| crystal | system | theory | remark | result |
|---|---|---|---|---|
| gaseous AlH3(OH2) | name: aquatrihydridoaluminium | G0W0@ωB97X-D3(BJ)//ωB97X-D3(BJ) | - | ionization energy of occupied level 1, counted from the highest, degenerate levels grouped 10.6 eV |
| gaseous Ti(NH2)(NMe2)2 | name: amidobis(dimethylamido)titanium | G0W0@ωB97X-D3(BJ)//ωB97X-D3(BJ) | not checked against measurements | ionization energy of occupied level 1, counted from the highest, degenerate levels grouped 6.3 eV; ionization energy of occupied level 2, counted from the highest, degenerate levels grouped 8.2 eV; ionization energy of occupied level 3, counted from the highest, degenerate levels grouped 8.4 eV; ionization energy of occupied level 4, counted from the highest, degenerate levels grouped 9.2 eV; ionization energy of occupied level 5, counted from the highest, degenerate levels grouped 11.0 eV; ionization energy of occupied level 6, counted from the highest, degenerate levels grouped 11.1 eV |